Simulation summary

crystal; system; functional; remark; result
the reaction CH3NC* → CH2NC* + H* on Rh(111); -; RPBE//rev-vdW-DF2; -; E_TS − E_IS, with the adsorbed reactant as initial state 1.26 eV
the reaction Co(iPr-amd)2* → Co(iPr-amd)* + iPr-amd* on Si-terminated CoSi2(111); iPr-amd: N,N'-diisopropylacetamidinate; rev-vdW-DF2; "this method missed its lab check; the barrier may be far too high, as the path may not begin at the reactant's lowest pose; DFT didn't follow the whole path"; "E_TS − E_IS, with the adsorbed reactant as initial state 1.11 eV; apparent activation energy relative to the gas-phase reactant -1.53 eV"
CH₃F* → CH₃* + F* on Al/Rh-terminated RhAl(110); -; optB88-vdW//rev-vdW-DF2; the same calculation in rev-vdW-DF2 missed its lab check; "E_TS − E_IS, with the adsorbed reactant as initial state 0.72 eV; apparent activation energy relative to the gas-phase reactant 0.41 eV"
reaction Ru(C2H5)Cp(CO)2* → Ru(C2H4)Cp(CO)2* + H* on Ru(0001) precovered with 7.5 NH per nm²; A = 1.59 nm²; r²SCAN+rVV10//rev-vdW-DF2; the same calculation in rev-vdW-DF2 missed its lab check on clean surfaces' barriers; "E_TS − E_IS, with the adsorbed reactant as initial state 1.00 eV; apparent activation energy relative to the gas-phase reactant -1.43 eV; TS energy shift, covered minus clean surface, gas-referenced 1.17 eV"